Computed values

1. Al2 As3 In2 Sb1 (No. 160), under uniaxial strain of +3% in the [1-100] direction: SG4 computed bandgap energy 0.00 eV
2. Mg4TaNbN6 (C2): DFT-r2SCAN lowest Γ-point phonon frequency excluding acoustic modes (imaginary reported as negative) -41.78 cm^-1, mean high-frequency relative permittivity 7.830, n_avg (long-wavelength limit, mean over directions) 2.798